Task: estimate the vdW-DF3-opt1 result for InGaSSe₂ [Cc].
Answer: ΔH_mix relative to Ga₂SSe₂ (Imm2) and In₂SSe₂ (Imm2) -1.963 meV per atom